[DFT (r2SCAN)] InO6RuSr2 (Cm): E_f = -2.17 eV/atom
[DFT (r2SCAN)] B2CHfMo (P-6m2): E_f = -0.55 eV/atom
[DFT (r2SCAN)] Ba2CuO6U (I4/m): E_f = -2.83 eV/atom
[DFT (r2SCAN)] C15 Ir2Sr: E_f = -0.33 eV/atom